Simulation summary

monoclinic Cu2CdGeSSe3 [Cm], under an applied pressure of 1 GPa; GGA-PBEsol; lowest optical phonon at the zone centre (negative if imaginary) 45.00 cm⁻¹
GaN; GFN1-xTB (tight binding); lowest optical phonon at the zone centre (negative if imaginary) 97.18 cm⁻¹
hexagonal LuCuGe [P6_3mc]; PET-OMAD-S (machine-learned potential); lowest optical phonon at the zone centre (negative if imaginary) 94.69 cm⁻¹
rhombohedral CaSnTe2 [R-3m]; GGA-PBEsol; lowest optical phonon at the zone centre (negative if imaginary) 70.54 cm⁻¹
Lu2CN2O2 [P63/mmc]; r2SCAN meta-GGA; lowest optical phonon at the zone centre (negative if imaginary) -39.74 cm⁻¹
tetragonal PtNiCuAl3 [P4mm]; HSE06 hybrid DFT; lowest optical phonon at the zone centre (negative if imaginary) 91.32 cm⁻¹
monoclinic ZrTiO4 [Pc]; r2SCAN meta-GGA; lowest optical phonon at the zone centre (negative if imaginary) 139.2 cm⁻¹
trigonal Pt5Se6Te4 [P3m1]; HSE06+D3(BJ); lowest optical phonon at the zone centre (negative if imaginary) 29.89 cm⁻¹
rhombohedral BaGa [R-3m], -3% [11-20] uniaxial strain; GGA-PBEsol; lowest optical phonon at the zone centre (negative if imaginary) 25.94 cm⁻¹
tetragonal YHfIr2Al [I-4m2]; r2SCAN meta-GGA; lowest optical phonon at the zone centre (negative if imaginary) 88.40 cm⁻¹
cubic PtCu2 [Fm-3m], lattice fixed to that of PtAl2; DFT-LDA; lowest optical phonon at the zone centre (negative if imaginary) 139.3 cm⁻¹
trigonal SbBP2 [P3m1]; HSEsol; lowest optical phonon at the zone centre (negative if imaginary) -40.39 cm⁻¹